DFT results

Ba2Mn3AsP3 (space group Imm2) by r2SCAN with spin-orbit coupling in second variation → magnetic anisotropy energy density K calculated with the r²SCAN functional 0.32 MJ/m³, E_MCA per magnetic atom from r2SCAN 0.134 meV, orbital magnetic moment of the most magnetic atom (r2SCAN) 0.002 μ_B
CaMn3GeO8 (space group Cm) by r2SCAN with spin-orbit coupling in second variation → magnetic anisotropy energy density K calculated with the r²SCAN functional 0.01 MJ/m³, E_MCA per magnetic atom from r2SCAN 0.003 meV, orbital magnetic moment of the most magnetic atom (r2SCAN) -0.002 μ_B
F6KMnMo (space group Pmmm) by r2SCAN with spin-orbit coupling in second variation → magnetic anisotropy energy density K calculated with the r²SCAN functional 0.75 MJ/m³, E_MCA per magnetic atom from r2SCAN 0.339 meV, orbital magnetic moment of the most magnetic atom (r2SCAN) -0.001 μ_B
HfMnSb2 (space group P-3m1) by r2SCAN with spin-orbit coupling in second variation → magnetic anisotropy energy density K calculated with the r²SCAN functional -3.44 MJ/m³, E_MCA per magnetic atom from r2SCAN -2.009 meV, orbital magnetic moment of the most magnetic atom (r2SCAN) 0.041 μ_B